Computed values

With r²SCAN, we obtain for HoCu₂Ge₂ in I4/mmm, No. 139 a wavelength (dip in reflectance) of 510 nm and a reflectance (dip in reflectance) of 44 %.
Calculations on Na2BaSr2Sn2 in R-3m with r2SCAN + SOC yield a r2SCAN gap with the coupling of 0.44 eV.
With HSE06, we obtain for C₃H₉IN₆O in P1̄, No. 2 a calculated band gap of 4.65 eV.
With r2SCAN shifted to the HSE06 gap, we obtain for K₂FePu₃O₁₂ in C2/m, No. 12 a calculated onset above band gap of 0.01 eV, an onset of direct absorption at 10 per μm of 2.27 eV, a direct absorption at 589 nm of 3.2 per μm and an efficiency of an ideal solar cell 0.5 μm thick by direct absorption of 21.0 %.
With r²SCAN, we obtain for Ba₈PdZn₂ in C2/m, No. 12 a states at the Fermi level of 0.84 per eV per atom.
Calculations on Mn₅W(PO₄)₆ in P1, No. 1 with r2SCAN+U yield an elastic constant (C24) of 6.0 GPa, an elastic constant (C25) of -3.9 GPa, an elastic constant (C26) of 9.6 GPa, an elastic constant (C34) of 4.3 GPa, an elastic constant (C35) of -18.5 GPa and an elastic constant (C36) of -0.8 GPa.
With r2SCAN+rVV10, we obtain for C₁₆H₁₆F₃NO₄ in P1̄, No. 2 an electron density of states mass of 7.6 m_e, an effective density of conduction states at 300 K of 5.3e+20 per cm³, a distance to the next conduction band of 0.15 eV, a hole mass of 32 m_e, a hole density of states mass of 14 m_e and an effective density of valence states at 300 K of 1.3e+21 per cm³.
Calculations on WGa₄ in Im3̄m, No. 229 with HSE06 yield a calculated band gap with spin-orbit coupling of 0.00 eV.
Calculations on C₈H₆BCl₂N in P1̄, No. 2 with r2SCAN+rVV10 shifted to the HSE06 gap yield a refractive index at long wavelengths of 1.89, an electronic permittivity of 3.59, a refractive index at 589 nm of 1.98, a birefringence at long wavelengths of 0.416, a birefringence at 589 nm of 0.488 and a Abbe number of 13.
With r²SCAN, we obtain for orthorhombic Ba₂In₂O₅ a mean Bader basin volume (Ba) of 23.7 Å³, a mean Bader basin volume (In) of 14.2 Å³ and a mean Bader basin volume (O) of 15.5 Å³.
With r²SCAN, we obtain for Sr₂PtGa₃ in Pmm2, No. 25 a mean Bader basin volume (Sr) of 19.9 Å³, a mean Bader basin volume (Pt) of 32.4 Å³ and a mean Bader basin volume (Ga) of 25.7 Å³.
Calculations on Ba₂InV₃O₁₁ in P2₁/c, No. 14 with r²SCAN yield an energy above hull of 16 meV/atom, a cohesive energy of 5.81 eV/atom and a density of 4.72 g/cm³.